First-principles data

Crystal	Case	Functional	Remark	¹⁷O quadrupole coupling C_Q (eQV_zz/h) [MHz]
amorphous InGaZnO4 of low density (5.24 g/cm³)	O atom (bonded to 2 In and 2 Zn at 2.03 to 2.30 Å), defect-free, quenched sample 2	HSE06 on r²SCAN geometries	such values missed their lab check; a learned potential made the glass; the sign means little, as η is near 1	-2.18